Mg3HfTi2Ni6 [Cmmm] by PBEsol -> density of states N(E) averaged over approximately EF ± 0.4 eV 0.703 states/eV per atom
In₃HfRh₈ [P3m1] by r²SCAN -> density of states N(E) averaged over approximately EF ± 0.4 eV 0.834 states/eV per atom
ordered K₁.₅Na₀.₅CrF₆ [P4̄m2] by r²SCAN -> largest local spin magnetic moment μ_spin 1.950 μB
Ni₈SbP₂ [C2/m] by LDA -> density of states N(E) averaged over approximately EF ± 0.4 eV 0.551 states/eV per atom
Lu₃O₄Br [P4/mmm] by PBE0-1/3 -> calculated E_gap 3.88 eV
antiperovskite Sc₃InN, at 4.5 GPa by HSEsol -> calculated E_gap 0.00 eV
VSnTeS₂Se [Cm], on the lattice of NbSnTeS2Se by rVV10 -> density of states N(E) averaged over approximately EF ± 0.4 eV 0.604 states/eV per atom, spin polarization P close to the Fermi level 25.30 %, largest local spin magnetic moment μ_spin 0.896 μB
ordered CdS₀.₂₅Se₀.₅Te₀.₂₅ [P4̄m2] by r²SCAN -> calculated E_gap 0.93 eV
TaZrC₂ [C2/m] by r²SCAN -> average nearest-neighbor distance at the 6-coordinate Zr site 2.327 Å
C₈H₄N₂ [P2₁/c] by HSE06+D3 (remark: doubtful) -> hole conductivity effective mass (directional harmonic mean) 2.214 m_e
MnAuPd [I4mm] by PBEsol (remark: not the ground state) -> elastic stiffness coefficient c33 191.6 GPa, elastic stiffness coefficient c44 84.09 GPa, largest local spin magnetic moment μ_spin 3.740 μB, magnetocrystalline anisotropy energy (positive for an easy axis) -0.406 meV atom⁻¹, volumetric magnetocrystalline anisotropy Kmc (positive for easy axis, negative for easy plane) -4.288 MJ/m³, orbital magnetic moment of the most magnetic element 0.010 μB
Ca₂RuCoSn₄ [Amm2], +1.5% biaxial strain in the (001) plane, other dimensions held by r²SCAN -> density of states N(E) averaged over approximately EF ± 0.2 eV 0.491 states/eV per atom, elastic strain energy 6.119 meV atom⁻¹, direction-averaged in-plane stress σip (positive for tension) 2.900 GPa